First-principles data

antipolar Pbca phase of ZrO<sub>2</sub>, ε<sub>xx</sub> = ε<sub>yy</sub> = -2% referred to the polar phase's (111) plane, this phase's own lowest-energy orientation by HSE06 on r2SCAN+rVV10 geometries (remark: not checked against measurements) => energy difference from the polar Pca2_1 film, E − E<sub>film</sub>(Pca2_1) -14.5 meV per formula unit
the reaction Ni(iPr-dad)2* → Ni(CH3CH(CH3)NCHCHNC(CH3)CH3)(iPr-dad)* + H* on Ni/Si-terminated NiSi(111) precovered with 13.0 Si per nm², 1.54 nm² cell, iPr-dad: 1,4-diisopropyl-1,4-diazabutadiene by harmonic transition-state theory on optB88-vdW//rev-vdW-DF2 (remark: the same calculation in rev-vdW-DF2 missed its lab check on clean surfaces' barriers; the surface itself rearranges; the search may have missed a lower arrangement of the layer) => log10(k<sub>rev</sub>/s⁻¹) at 300 °C, per site at unit coverages -8.8
gaseous Co(CH2CHCH2)(SiH3)2(CO)2 by ωB97X-D3(BJ) => magnitude of the dipole moment 2.97 D
β-Si<sub>3</sub>N<sub>4</sub>(0001) surface with 6.0 NH<sub>2</sub> and 6.0 NH groups per nm², N atom (in C2H11AlHfN3; bonded to 2 H, Al and Hf) of the adsorbed product of the step Hf-N-H* + AlMe3 → Hf-N-AlMe2* + CH4 (earlier: HfCl4 binds at N-H and loses Cl as HCl, then NH3 replaces the grafted group's Cl with NH2, releasing HCl (three times)), surface coverage 0.67 nm⁻² by PBEsol ΔSCF on r2SCAN+rVV10 geometries (remark: its lab check passed, but had no case like this; the product may have lower forms) => binding energy E<sub>b</sub> of the nitrogen 1s level with respect to the vacuum level of the surface without adsorbates (calibrated to one measured line) 401.90 eV, N 1s BE shift from the substrate signal 1.35 eV
amorphous indium gallium zinc oxide with an atomic ratio of In:Ga:Zn = 5:1:6, In atom (bonded to 6 O; to 5 O without the defect; 2.93 Å from the defect) at an O vacancy (charge 0; the missing O was bonded to 3 In and 1 Zn; nearest metals In at 1.5 Å, Zn at 1.8 Å, In at 2.3 Å, In at 2.9 Å and Zn at 3.3 Å) by LAK on r2SCAN geometries (remark: such values missed their lab check, which had only other elements; a learned potential made the glass; the sign means little, as η is near 1) => ¹¹⁵In nuclear quadrupole coupling constant (C_Q) -307 MHz
AlSb in F-43m, C on Sb's site, charge -1, no free-carrier scattering, 1e20 defects/cm³ by PBEsol (partly with r2SCAN force constants) + T-matrix and Boltzmann transport (remark: the same calculation in r2SCAN missed its lab check on dopants that give free carriers) => average phonon-defect relaxation rate 1/τ at 0.5 THz, mass mismatch only 0.063 ns⁻¹, average phonon-defect relaxation rate 1/τ at 1 THz, mass mismatch only 1.0 ns⁻¹, average phonon-defect relaxation rate 1/τ at 1.5 THz, mass mismatch only 8.1 ns⁻¹, average phonon-defect relaxation rate 1/τ at 2 THz, mass mismatch only 32 ns⁻¹, average phonon-defect relaxation rate 1/τ at 3 THz, mass mismatch only 140 ns⁻¹
reaction Rh(CH<sub>2</sub>CHCH<sub>2</sub>)<sub>3</sub>(g) + SiH<sub>4</sub>(g) → Rh(CH<sub>2</sub>CHCH<sub>2</sub>)<sub>2</sub>(SiH<sub>3</sub>)(g) + CH<sub>3</sub>CHCH<sub>2</sub>(g) by ωB97X-D3(BJ) => reacting Rh-C bond length in reactant 1 2.13 angstrom, Mayer bond order (MBO) of the reactive Rh–C bond in the first reactant 1.77, Hirshfeld atomic charge on rhodium in reactant 1 0.39 e, H–Si bond length (reacting bond, second reactant) 1.48 angstrom, second-reactant Mayer bond order for the H–Si bond that undergoes reaction 0.96
adsorbed W cluster of size n = 5 on Ag(111), best structure from the search, no reaction with the substrate by r2SCAN+rVV10 (remark: this method missed its lab check; rests on an intact structure that is metastable against reacting with the surface) => energy released per atom when isolated adatoms aggregate into the cluster (positive if exothermic) 2.92 eV, ΔE for detaching one adatom to infinite separation on the surface 4.07 eV, E<sub>f</sub>/atom, referenced to the bulk metal 3.08 eV, per-atom atomization energy of the supported cluster, to free atoms and the bare surface 5.27 eV, E_3 + E_2 − E<sub>N</sub> (adsorbed clusters, N the total number of atoms) 4.26 eV
wurtzite Al<sub>0.67</sub>Sc<sub>0.33</sub>N alloyed with Be at 2.08% of the metal sites and O at 2.08% of the non-metal sites, unstressed, disorder represented by a single Al<sub>31</sub>Sc<sub>16</sub>BeN<sub>47</sub>O quasirandom cell by DFT (PBEsol) => c-axis longitudinal acoustic velocity with piezoelectric stiffening 8.44 km s⁻¹
SiO<sub>2</sub> (amorphous, 4.1 surface OH per nm²), surface O atom (bonded to Si, and to Hf of the adsorbate; 0.6 Å below the adsorbate-free surface's top heavy atom) beside the adsorbed product of the step O-H* + O-Hf(OMe)3* → (O)2Hf(OMe)2* + MeOH (earlier: Hf(OMe)4 monomer binds at O-H and loses OMe as MeOH), surface coverage 0.69 nm⁻² by HSE06 ΔSCF on r2SCAN+rVV10 geometries (remark: its lab check passed, but had no case like this; one small patch, and a learned potential made the glass; the surface is metastable, as it has a lower form; the product may have lower forms) => binding energy E<sub>b</sub> of the oxygen 1s level with respect to the vacuum level of the surface without adsorbates (calibrated to one measured line) 536.74 eV, O 1s BE shift from the substrate signal -1.43 eV
wurtzite GaN in P63mc, Li on Ga's site, charge -1, spin 1/2, about C3v symmetry, nucleus: Ga with 4 N at 1.94 to 1.95 Å, 4.37 Å from the atom with the most spin, mean of 6 alike by HSE06 hybrid DFT (remark: the isotropic part lacks core polarization) => smallest-magnitude principal value of the ⁶⁹Ga hyperfine tensor -5.19 MHz, gallium-69 hyperfine parameter along the principal axis of second-strongest coupling -7.42 MHz, principal value of A(⁶⁹Ga) with the greatest magnitude -7.74 MHz
scission of surface-bound Rh(CH<sub>3</sub>)(PF<sub>3</sub>)<sub>2</sub> into surface-bound Rh(PF<sub>3</sub>)<sub>2</sub> and CH<sub>3</sub> on Rh(111) by rev-vdW-DF2 (remark: DFT didn't follow the whole path) => rhodium-carbon distance in the activated complex (bond being broken) 2.25 angstrom, transition-state imaginary-mode wavenumber with immobile slab atoms, sign dropped 194 1/cm, Bader charge on the adsorbate in the transition state (net) -0.12 e, ZPE correction to the forward barrier -0.06 eV
Si vacancy near the SiO<sub>2</sub>/4H-SiC interface, with SiO<sub>2</sub> on both polar faces, SiO<sub>2</sub> on Si-face 4H-SiC(0001), interface 1, 5.8 Å deep in the 4H-SiC, site with 4 C neighbours by HSE06 hybrid DFT (remark: one site in one model; the defect moves or rebonds away from this site; this method missed its lab check) => +1/0 CTL referenced to the VBM of amorphous SiO<sub>2</sub> 4.06 eV, E<sub>C</sub> − E<sub>t</sub> (+1/0, a-SiO<sub>2</sub>) 3.41 eV, (0/-2) charge transition level above the VBM of 4H-SiC 2.40 eV, energy of the 4H-SiC CBM above the 0/-2 transition level 0.74 eV, 0/-2 CTL referenced to the VBM of amorphous SiO<sub>2</sub> 4.49 eV, E<sub>C</sub> − E<sub>t</sub> (0/-2, a-SiO<sub>2</sub>) 2.99 eV
N occupying the oxygen site in amorphous 2:2:1 In-Ga-Zn oxide, originally four-coordinate O site, 1.93 Å to Ga, 2.09 Å to In, 2.15 Å to Zn, 2.15 Å to In, Fermi level at the bottom of the conduction band, ½N<sub>2</sub> and ½O<sub>2</sub> as references by HSE06 (relaxed in HSE06) (remark: a learned potential made the glass; not checked against measurements, and a related check on crystals missed; one site in one model) => formation energy of the defect in the +1 charge state 5.78 eV, formation energy of the defect in the 0 charge state 4.92 eV, formation energy of the defect in the -1 charge state 4.14 eV
antipolar o-ZrO<sub>2</sub> (Pbca) with 6.25% of cation sites occupied by Lu and 6.25% by Nb, unstressed, disorder represented by a single Zr<sub>28</sub>Lu<sub>2</sub>Nb<sub>2</sub>O<sub>64</sub> quasirandom cell by r2SCAN meta-GGA (remark: not checked against measurements) => smallest pseudocubic lattice constant 5.044 angstrom, length of the middle pseudocubic axis 5.099 angstrom, longest pseudocubic lattice parameter 5.267 angstrom
gas-phase reaction B(NEtMe)3 + HF → BF(NEtMe)2 + HNEtMe by transition-state theory on CCSD(T)//PBE0-D3(BJ) (remark: not checked against measurements; the barrier from the reactants' complex may be much higher) => log10 of the pseudo-first-order rate coefficient (s⁻¹) at 200 °C under 100 Pa of the co-reactant -3.1, log10 of the pseudo-first-order rate coefficient (s⁻¹) at 300 °C under 100 Pa of the co-reactant -2.1, log10 of the pseudo-first-order rate coefficient (s⁻¹) at 400 °C under 100 Pa of the co-reactant -1.4
gas-phase dissociation B(tBu)Cl2 → B(tBu)Cl + Cl by B2GP-PLYP-D3(BJ)//ωB97X-D3(BJ) (remark: not checked against measurements) => bond dissociation energy D_0 5.15 eV
amorphous In-Ga oxide (In:Ga = 3:1), O atom (bonded to 2 In and 1 Ga; 3.41 Å from the defect) at an O vacancy (charge 0; the missing O was bonded to 2 In and 1 Ga; nearest metals Ga at 1.6 Å, In at 2.0 Å, In at 2.6 Å, In at 2.9 Å and In at 3.7 Å) by HSE06 on r2SCAN geometries (remark: such values missed their lab check; a learned potential made the glass) => ¹⁷O NMR quadrupolar coupling parameter C_Q 6.34 MHz
amorphous indium gallium zinc oxide with an atomic ratio of In:Ga:Zn = 1:1:4, Zn atom (neighbours O at 1.91, 1.93, 2.06, 2.24 and 2.25 Å; nearest metal Ga at 2.87 Å; 2.76 Å from the defect) at interstitial H (charge +1; as a hydroxyl; nearest metals Zn at 2.3 Å, Ga at 2.4 Å, Ga at 2.7 Å, Zn at 2.8 Å and Zn at 3.2 Å) by r2SCAN meta-GGA (remark: such values missed their lab check; a learned potential made the glass; includes a lasting rearrangement of the glass) => ⁶⁷Zn quadrupole coupling constant (C_Q) -31.0 MHz, quadrupole asymmetry parameter η 0.42
gas-phase dissociative ionization e⁻ + PMe2Ph → PMePh⁺ + CH3 + 2 e⁻ by r2SCAN-D4//ωB97X-D3(BJ) (remark: not checked against measurements) => 0 K thermochemical limit for the reaction 9.92 eV
the gas-phase reaction Ga(CF3)3 → Ga(CF3)2 + CF3 by a collision-limit estimate on PBE0-D3(BJ) (remark: not checked against measurements) => log10 of the upper-bound first-order rate constant (s⁻¹) in the high-pressure limit at 200 °C -9.9, log10 of the upper-bound first-order rate constant (s⁻¹) in the high-pressure limit at 300 °C -4.7, log10 of the upper-bound first-order rate constant (s⁻¹) in the high-pressure limit at 400 °C -1.0
EtOH adsorbed on fluorinated monoclinic HfO2(001), with 7.6 bridging F per nm², adsorbed without dissociation, 0.95/nm² by ωB97M-V//r2SCAN+rVV10 (remark: not checked against measurements; one of several forms of this termination; the surface is metastable, as it has a lower form) => E<sub>ad</sub> (negative values indicate attraction to the surface) -1.61 eV
Si dangling bond bonded to two O atoms and one Si atom near the interface between SiO<sub>2</sub> and Si(001) in model 2, 0.9 Å into the amorphous SiO2 from interface 1, total charge 0, reaction: Si-H + H2O → Si-OH + H2 by r2SCAN + harmonic transition-state theory (remark: one path at one site in one model; the products have a lower arrangement; only H's modes are counted; no tunnelling; not checked against measurements) => k<sub>r</sub>,H/k<sub>r</sub>,D at 125 °C 2.4, k<sub>r</sub>,H/k<sub>r</sub>,D at 400 °C 2.1
indium zinc oxide (amorphous, 2 In per 1 Zn), In atom (bonded to 5 O; to 6 O without the defect; 2.59 Å from the defect) at an O vacancy holding two H (charge +2; as one H on metal and a hydroxyl; the missing O was bonded to 4 In; nearest metals In at 2.1 Å, In at 2.2 Å, In at 2.7 Å, In at 3.1 Å and In at 3.5 Å) by HSE06 on r2SCAN geometries (remark: such values missed their lab check, which had only other elements; a learned potential made the glass; the sign means little, as η is near 1) => ¹¹⁵In nuclear quadrupole coupling constant (C_Q) -168 MHz